First-principles data

According to r2SCAN+rVV10, tetragonal Pd4Se(100) deposited on cubic SrF2(110) (remark: this method failed a lab check: work of separation) has a work of separation (WoS) of 0.736 J/m².
At the r2SCAN+rVV10 level, Pnma NiSi(001) on C2/m NbSb2(10-1) shows a work of separation (WoS) of 1.63 J/m², a shortest nearest-neighbour distance across the interface of 2.40 Å and a CPD of -0.315 eV.
According to r2SCAN+rVV10, cubic MgAu(110) deposited on rock-salt MgO(100), fit 2 (remark: this method failed a lab check: work of separation) has a work of separation (WoS) of 0.612 J/m².
According to r2SCAN+rVV10, hexagonal SrIn2P2(0001) deposited on tetragonal LuVO4(100) has a work of separation (WoS) of 0.836 J/m², a shortest nearest-neighbour distance across the interface of 2.12 Å and an interface dipole Δ of -1.02 eV.